At the LDA level, Ti2NiPtAl10 (space group I4/mmm) (remark: doubtful: it includes the strain energy of another functional's geometry) shows an E_mix (ref. TiNiAl₅ and TiPtAl₅, both P4/mmm) of 1.472 meV/atom.